First-principles data

- hydroxylated anatase TiO2(001), with 4.7 terminal OH per nm², surface Ti atom (bonded to 5 O, and to N of the adsorbate; 1.5 Å below the adsorbate-free surface's top heavy atom) beside intact adsorbed trimethyl(pyrrolidino)silane, coverage 0.78 per nm²: r2SCAN+rVV10 (remark: the real surface's full reconstruction is left out; at best metastable, as a reacted form is lower) shortest Ti-O bond distance 1.82 Å, largest bond length d(Ti–O) 2.04 Å, Ti–N bond length to the adsorbate 2.42 Å